DFT results

Formula & Case & Theory & Remark & Core-level Zr 3d5/2 binding-energy shift (relative to the substrate's own line) [eV] \\
\hline
hydroxylated monoclinic ZrO$_2$($\bar{1}$11) surface (4.5 bridging OH/nm²) & surface Zr atom (bonded to 6 O, and to N of the adsorbate; 1.5 Å below the adsorbate-free surface's top heavy atom; one of 2 alike) beside the adsorbed product of the step O-Zr(C5H5)(NMe2)2* + O3 → O-Zr(NMe2)2(C5H5O3)* (earlier: ZrCp(NMe2)3 binds at O-H and loses NMe2 as HNMe2), coverage 0.75 per nm² & HSE06 ΔSCF on r2SCAN+rVV10 geometries & its lab check passed, but had no case like this; the product may have lower forms; less sure for a transition metal in a compound & -0.08 \\